Simulation summary

LAK on r2SCAN geometries gives an In atom (bonded to 6 O; 3.53 Å from the defect) at interstitial H (charge +1; as a hydroxyl; nearest metals Ga at 2.5 Å, Ga at 2.6 Å, In at 2.9 Å, In at 3.3 Å and Zn at 3.5 Å) in In-Ga-Zn oxide (amorphous, 1:3:2 metal atomic ratio) (remark: such values missed their lab check, which had only other elements; a learned potential made the glass) a ¹¹⁵In quadrupolar coupling constant C_Q of 229 MHz.
LAK on r2SCAN geometries predicts that an In atom (bonded to 5 O; 2.68 Å from the defect) at interstitial H (charge -1; as H on metal; nearest metals Ga at 1.6 Å, In at 2.7 Å, Ga at 2.7 Å, Ga at 2.9 Å and Zn at 2.9 Å) in amorphous InGaZnO4 with a low mass density of 5.24 g cm⁻³ (remark: such values missed their lab check, which had only other elements; a learned potential made the glass; usually not the lowest form at this charge) has a ¹¹⁵In quadrupolar coupling constant C_Q of -379 MHz.
LAK on r2SCAN geometries predicts that an In atom (bonded to 6 O; 3.78 Å from the defect) at interstitial H (charge -1; as H on metal; nearest metals Zn at 1.7 Å, In at 2.0 Å, Ga at 2.5 Å, Zn at 3.0 Å and In at 3.1 Å) in amorphous In-Ga-Zn oxide (In:Ga:Zn = 4:2:3) (remark: such values missed their lab check, which had only other elements; a learned potential made the glass; usually not the lowest form at this charge; includes a lasting rearrangement of the glass) has a ¹¹⁵In quadrupolar coupling constant C_Q of 166 MHz.
HSE06 on r2SCAN geometries gives an In atom (bonded to 5 O at 2.08 to 2.18 Å) in In-Ga-Zn oxide (amorphous, 5:1:6 metal atomic ratio) (pristine structure from quench run 2) (remark: such values missed their lab check, which had only other elements; a learned potential made the glass) a ¹¹⁵In quadrupolar coupling constant C_Q of 185 MHz.
LAK on r2SCAN geometries predicts that an In atom (bonded to 5 O at 2.02 to 2.52 Å) in In-Ga-Zn oxide (amorphous, 2:1:1 metal atomic ratio) (pristine structure from quench run 2) (remark: such values missed their lab check, which had only other elements; a learned potential made the glass) has a ¹¹⁵In quadrupolar coupling constant C_Q of -226 MHz.
HSE06 on r2SCAN geometries gives an In atom (bonded to 6 O; 3.92 Å from the defect) at an O vacancy (charge +2; the missing O was bonded to 3 In; nearest metals In at 2.2 Å, In at 2.2 Å, In at 2.8 Å, In at 3.3 Å and In at 3.6 Å) in amorphous InZnO_x (In/Zn = 2/1) (remark: such values missed their lab check, which had only other elements; a learned potential made the glass; includes a lasting rearrangement of the glass) a ¹¹⁵In quadrupolar coupling constant C_Q of -275 MHz.
LAK on r2SCAN geometries predicts that an In atom (bonded to 6 O; 2.63 Å from the defect) at interstitial H (charge +1; as a hydroxyl; nearest metals In at 2.3 Å, Ga at 2.6 Å, In at 2.6 Å, In at 2.7 Å and Ga at 2.9 Å) in In-Ga-Zn oxide (amorphous, 2:2:1 metal atomic ratio) (remark: such values missed their lab check, which had only other elements; a learned potential made the glass) has a ¹¹⁵In quadrupolar coupling constant C_Q of -196 MHz.
LAK on r2SCAN geometries gives an In atom (bonded to 6 O; 2.51 Å from the defect) at interstitial H (charge -1; as a hydroxyl; nearest metals Zn at 2.4 Å, Zn at 2.5 Å, In at 2.5 Å, In at 2.6 Å and In at 2.7 Å) in amorphous InZnO_x (In/Zn = 1/1) (remark: such values missed their lab check, which had only other elements; a learned potential made the glass; it may ionize in a larger cell; metals trap two of the electrons, and in HSE06 such forms are almost never as stable as charge +1; includes a lasting rearrangement of the glass) a ¹¹⁵In quadrupolar coupling constant C_Q of 201 MHz.